Simulation summary

formula  space group  case  functional  remark  E_vac − EF [eV]
Ni4Si  I4/m  (110) surface, 11.5 Å film  r²SCAN+rVV10  -  4.58
trigonal Al₂CrNb₃C₂(112̄0) surface  P3m1  7.6 Å thick film  HSE06 hybrid DFT  doubtful  3.58
tetragonal AgSc₃Mg₄(110) surface  P4/mmm  12.3 Å thick film  r²SCAN+SOC  -  3.82
Mg3Zn2Sn  P4/mmm  (110) surface, 9.4 Å film  HSE06 hybrid DFT  -  3.75
Mg5TiIr6  -  (001) film, about 13 Å thick ({110} on the underlying cubic axes)  r2SCAN meta-GGA  -  4.09
monoclinic MoTiHf₂Si₂(100) surface  P2₁/m  13.8 Å thick film  r²SCAN+SOC  -  3.20
monoclinic VNb₂C₂(001) surface  C2/m  22.1 Å thick film  r²SCAN+D3(BJ)-ATM+SOC  -  3.21
tetragonal AgAu₃(100) surface  I4/mmm  8.1 Å thick film  mBEEF  -  4.92
CaSr₄Ba₇  -  (101̄0)-oriented film, with a thickness of about 12 Å, orientation given in the ordered crystal's own axes  r2SCAN meta-GGA  -  2.43
rhombohedral Cu₃Ag(112̄0) surface  R3̄m  5.3 Å thick film  r2SCAN meta-GGA  -  4.31
WZrPdSe₆  -  neutral W on the Se site (site 3 of 6) in a sheet, supercell of 27 atoms  r2SCAN meta-GGA  -  5.30
YAlSi  I41md  (110) surface, 5.7 Å film  HSEsol  -  3.88
Rb4PtAs2  R-3m  (11-20) surface, 5.8 Å film  MS-B86bl  -  1.19
rhombohedral Zn₄AgAu₃(112̄0) surface  R3̄m  6.6 Å thick film  WC  -  4.68
orthorhombic GaCu₂AgS₄(110) surface  Pmn2₁  9.7 Å thick film  GGA-PBEsol  -  5.78
orthorhombic ordered Zr₀.₅Ti₀.₅Si₂(110) surface  Pmma  7.6 Å thick film  r2SCAN meta-GGA  -  4.18
cubic GaCuPdIr(110) surface  F4̄3m  4.2 Å thick film  BEEF-vdW  -  5.11
hexagonal Zn₃Au₃Ca(0001) surface  P6₃/m  8.4 Å thick film  r2SCAN meta-GGA  -  3.65
YCoSn  Pnma  (100) surface, 10.8 Å film  EV93  -  3.78
Hf5MnRh4  P4/mmm  (110) surface, 9.0 Å film  r2SCAN meta-GGA  -  3.98
La4BBrCl4  C2/m  (010) surface, 8.2 Å film  GGA-PBEsol  -  2.26
hexagonal GaCuMn(101̄0) surface  P6̄2m  20.1 Å thick film  HSE06 hybrid DFT  -  4.34
tetragonal InZn₂Au₂(100) surface  P4/mbm  11.7 Å thick film  SG4  -  4.42
Y2Ni2Sn  Immm  (010) surface, 8.3 Å film  DFT-LDA  -  4.15